Computed values

Compound; Symmetry; Case; Theory; Result
CaAlSiO4F; No. 15; -; HSE; "300 K lattice thermal conductivity (LTC) along a from the Peierls–Boltzmann equation using HSE06 7.68 W/(m·K); BTE-calculated LTC along the b axis at 300 K using HSE06 7.50 W/(m·K); lattice thermal conductivity along the c axis at 300 K (BTE, HSE06) 5.53 W/(m·K); κ-weighted median phonon MFP (HSE06, BTE, 300 K) 17.1 nm; mean phonon thermal conductivity κ_ph at 300 K for isotopically pure material (Boltzmann transport, HSE06) 7.30 W/(m·K); 4-phonon scattering normalised by total scattering for heat-transporting modes at 300 K (phonon Boltzmann equation, HSE06 hybrid DFT) 8.6 %"
BaIn2As2; No. 10; -; Boltzmann equation in r²SCAN; "r2SCAN BTE coherent share of κ_lat at 300 K 5.36 %; max/min LTC anisotropy at 300 K (DFT-r2SCAN + BTE) 1.71; smallest principal value of the lattice thermal conductivity tensor at 300 K from the Boltzmann transport equation with r²SCAN 1.92 W/(m·K); mean phonon Γ/ω at 300 K (r2SCAN BTE) 1.23 %; r2SCAN BTE lattice thermal conductivity at 300 K, averaged over x, y and z 2.57 W/(m·K)"
CaInBr3; Cmcm; -; perturbation theory (r²SCAN); optical dielectric constant (AMSET input) 3.9
Ag6(TeO6)(O2); No. 148; -; HSE; calculated electronic band gap 0.67 eV
Ag2InGaSe4; I-4; start: r²SCAN, carriers: electrons; G0W0@r²SCAN; "m_e* (G0W0, lightest direction) 0.11 m_0; G₀W₀ conduction-band effective mass in the heavy-mass direction 0.11 m_0; assured electron density-of-states effective mass (G0W0) 0.11 m_0; n-type Fermi surface complexity factor N_v*K* from G0W0 0.9; assured Fermi surface complexity factor for electrons from G0W0 0.9"
BaBiO(BO3); Pnma; element: O, site: O2; BSE on r²SCAN; "energy of the first O K-edge peak below the conduction band minimum (BSE) 1.4 eV; oxygen K-edge XANES linear dichroic signal 5.60 Mb"
DyNiAl; No. 189; (11-20) slab, no spin; r²SCAN; surface energy per unit area 1.51 J/m²
Cs2NbF6; P-3m1; -; HSE; "optical birefringence at a wavelength of 193 nm based on the HSE06 electronic structure 0.015; refractive index n at 193 nm from the HSE06 band structure 1.67"
BaY2MgO5; No. 62; (001) slab; r²SCAN; surface energy per unit area 1.36 J/m²
Sr4MgIn3; R-3m; -; r²SCAN; calculated electronic band gap 0.00 eV
Zr3RuO; Cmcm; -; r²SCAN; "mean interband contribution to Im ε between 800 and 2500 nm 37.0; spectrally averaged (700–1350 nm) volume-normalised absorption of a small nanosphere in water 5.0 μm² per μm³; spectrally averaged (400–700 nm) volume-normalised absorption of a small nanosphere in water 13.8 μm² per μm³"
K4ThO4; No. 12; -; HSE; calculated electronic band gap 2.59 eV